| Formula | Space group | Case | Theory | Remark | Result |
|---|---|---|---|---|---|
| h-BN | P63/mmc | Al on B's site, at the measured lattice, charge -1, spin 1/2, about Cs symmetry, nucleus: Al with 3 N at 1.78 to 1.79 Å, part of the defect, 2.42 Å from the atom with the most spin | r²SCAN on HSE06 geometries | this charge is never the stable one | quadrupole coupling eQVzz/h of ²⁷Al 9.23 MHz; net spin on the atom (in its Voronoi cell) 0.239 electrons |
| edge-site SiHF-Si bond of a Si10 cluster model of H-terminated Si(100), oxidized in water by a H2O2 + HCl mixture | - | +3 explicit H2O, [preassociated etchant] = 1 M, one-step oxidation | r²SCAN-D4/SMD//B3LYP-D4 | this method missed its lab check | Gibbs energy barrier at 25 °C (largest rise from the reactants or any minimum reached first) 55.5 kJ/mol; log10 of the Eyring rate per bond in s⁻¹ (25 °C, 1 mol/L of preassociated etchant) 3.1 |